Compound & System & Method & Remark & Result \\
\hline
gaseous AlCl2(iPr-amd) & name: dichloro(N,N'-diisopropylacetamidinato)aluminium & ωB97M-V//ωB97X-D3(BJ) & the ion is at best metastable & C-centred 2p character of the orbital holding the additional electron in the structurally relaxed anion 48 %; N-centred 2p character of the orbital holding the additional electron in the structurally relaxed anion 27 %; H-centred 1s character of the orbital holding the additional electron in the structurally relaxed anion 7 %; Al-centred 3p character of the orbital holding the additional electron in the structurally relaxed anion 5 %; C-centred 2s character of the orbital holding the additional electron in the structurally relaxed anion 5 %; excess-electron MO fraction outside the free atoms' occupied AO shells (optimized anion) 6 % \\
gaseous Si(OMe)3(Me-amd) & name: (N,N'-dimethylacetamidinato)trimethoxysilane & ωB97M-V//ωB97X-D3(BJ) & the ion is at best metastable & C-centred 2p character of the orbital holding the additional electron in the structurally relaxed anion 44 %; N-centred 2p character of the orbital holding the additional electron in the structurally relaxed anion 26 %; H-centred 1s character of the orbital holding the additional electron in the structurally relaxed anion 10 %; C-centred 2s character of the orbital holding the additional electron in the structurally relaxed anion 6 %; Si-centred 3p character of the orbital holding the additional electron in the structurally relaxed anion 4 %; excess-electron MO fraction outside the free atoms' occupied AO shells (optimized anion) 8 % \\